DFT results

## AlHf3N5 (R-3m)
r²SCAN results
formation energy: -1.68 eV atom⁻¹

## RuSiO6 (#5)
r²SCAN+rVV10 results
formation energy: -1.55 eV atom⁻¹

## BaYZrPdAu (#63)
r²SCAN results
formation energy: -0.62 eV atom⁻¹

## Ba5CuC2O2 (#12)
r²SCAN results
formation energy: -1.09 eV atom⁻¹